Q: What does PBEsol give for CaPbS2 (P4/mmm, tetragonal) (remark: doubtful)?
A: The mixing enthalpy with respect to Fm-3m CaS and Fm-3m PbS is 13.89 meV per atom.